Computed values

When cubic SnSrO3 (Pm-3m, cubic) is calculated with GGA-PBEsol (remark: doubtful), the directionally averaged hole effective mass (harmonic mean) is 1.012 mₑ. We ran GGA-PBEsol on SrPbTi2O6 (strontium lead titanium oxide) (Amm2, orthorhombic) (-2% biaxial strain in the (001) plane) and found that its directionally averaged hole effective mass (harmonic mean) is 0.937 mₑ, its energy relative to the unstrained structure is 5.982 meV atom⁻¹ and its direction-averaged in-plane stress σ_ip (positive for tension) is -2.776 GPa. When In2GaScN4 (indium gallium scandium nitride) (Pm, monoclinic) (on the lattice of In2GaAlN4) is calculated with rSCAN, the directionally averaged hole effective mass (harmonic mean) is 0.493 mₑ. We ran DFT-LDA on Zn4SSeTe2 (P3m1, trigonal) and found that its directionally averaged hole effective mass (harmonic mean) is 0.231 mₑ. We ran GFN1-xTB (tight binding) on AlB3N4 (Pmm2) (at 8 GPa) (remark: doubtful) and found that its directionally averaged hole effective mass (harmonic mean) is 1.327 mₑ. When CsGeI2Br (Pmmm, orthorhombic) (+2% uniaxial strain along [100]) is calculated with GGA-PBE, the directionally averaged hole effective mass (harmonic mean) is 0.370 mₑ, the energy relative to the unstrained structure is 1.170 meV atom⁻¹ and the uniaxial stress (tension positive) is 0.482 GPa. We ran GGA-PBE on Cd4S3Se (P-43m, cubic) and found that its directionally averaged hole effective mass (harmonic mean) is 0.246 mₑ. We ran DFT-LDA on Ba2ZrTiO6 (Amm2) (-0.5% uniaxial strain along [100]) (remark: doubtful) and found that its directionally averaged hole effective mass (harmonic mean) is 1.364 mₑ.